Calculations on Mg3HfTi5O3N6 (space group No. 12) with r2SCAN meta-GGA yield a ΔHf of -2.25 eV atom⁻¹. With r2SCAN+rVV10, we obtain for the copper telluride Cu2Te3 (space group No. 12) a ΔHf of 0.00 eV atom⁻¹. With r2SCAN+rVV10, we obtain for the lanthanum indium telluride La4InTe3 (space group No. 221) a ΔHf of -1.56 eV atom⁻¹. With r2SCAN+rVV10, we obtain for NaZn3AlSe5 (space group P212121) a ΔHf of -0.94 eV atom⁻¹. With r2SCAN meta-GGA, we obtain for the titanium tantalum vanadium carbide Ti3Ta2V4C6 (space group No. 12) a ΔHf of -0.76 eV atom⁻¹. With HSE06+D3, we obtain for (C3AsN3BrF7)(C3AsN3F8)3 (space group No. 1) a ΔHf of -1.25 eV atom⁻¹. Calculations on the thallium yttrium chloride TlYCl6 (space group No. 14) with r2SCAN+rVV10 yield a ΔHf of -1.78 eV atom⁻¹. With r2SCAN meta-GGA, we obtain for La16Rh15In8C (space group Imm2) a ΔHf of -0.73 eV atom⁻¹. Calculations on CsGdF4 (space group Pmma) with r2SCAN meta-GGA yield a ΔHf of -3.90 eV atom⁻¹. Calculations on MgBeSi2P4 (space group I-4) with LAK yield a ΔHf of -0.44 eV atom⁻¹. Calculations on intermetallic Cs2Ag (space group No. 164) with r2SCAN+rVV10 yield a ΔHf of 0.14 eV atom⁻¹. With r2SCAN meta-GGA, we obtain for Al3BC (space group No. 194) a ΔHf of -0.19 eV atom⁻¹.